DFT results

## HfZrO4 (space group Pc), Sc substituting for Hf adjacent to an O-site vacancy (Sc_Hf–V_O), on the O site with 2 Hf + 2 Zr neighbours at a mean 2.19 Å, net spin 0 μB at charge -1 and 1 μB at charge -2
r²SCAN results
remark: the pair isn't bound at some charges; the host also self-traps holes; such energies were too low in their lab check
vertical emission energy if radiative (hole capture at charge -2): 3.72 eV

## cubic Y2O3 (space group Ia-3), Bi substituting for Y (Bi_Y), on the Y site with 6 O neighbours at a mean 2.28 Å, net spin 1 μB at charge -1 and 0 μB at charge -2, in a metastable form at charge -2
r²SCAN results
remark: one charge is never the lowest (negative U); the host also self-traps holes; such energies were too low in their lab check
vertical emission energy if radiative (hole capture at charge -2): 2.74 eV